Simulation summary

compound & symmetry & theory & result \\
\hline
MgB2O4 & C2/c & r2SCAN & density 3.33 g/cm³; cohesive energy 6.36 eV/atom \\
Tl2PbSnSe4 & C2 & r²SCAN+rVV10 & density 7.47 g/cm³; energy above competing phases 24 meV/atom; cohesive energy 3.27 eV/atom \\
CaTiF4 & I41/amd & r²SCAN+U & density 3.66 g/cm³; energy above competing phases 12 meV/atom \\
KCu2Te2 & P63/mmc & r2SCAN & density 5.31 g/cm³; energy above competing phases 52 meV/atom; cohesive energy 3.09 eV/atom; states at Fermi level 0.63 per eV per atom \\